First-principles data

Crystal	Space group	System	observed	Functional	Remark	Computed band gap [eV]
monoclinic TiZrPtSe6	Cm	at the lattice parameters of HfZrTiSe6	-	r2SCAN+rVV10	-	0.54
orthorhombic MnZn3O4	Pmmm	-	-	TASK	-	0.63
CsCrSb2S7	C2	spins parallel	-	r²SCAN	doubtful: the cell isn't fully relaxed	1.54
cubic HfAg3NaTe4	P-43m	-	-	HSE	-	2.46
alpha-AgGaO2	R-3m	+0.8% uniaxial strain along [0001]	unstrained AgGaO2 (α, delafossite, R-3m): band gap 2.38 eV	r²SCAN	-	1.02
orthorhombic VNa3Se4	Imm2	at the lattice parameters of Ag3VSe4	-	GGA-PBEsol	-	0.00
monoclinic Zn2MgCl6	C2/m	-	-	vdW-DF-cx	-	4.75
trigonal NbTaBa4O9	P3c1	-	-	DD-r2SCANH	-	6.05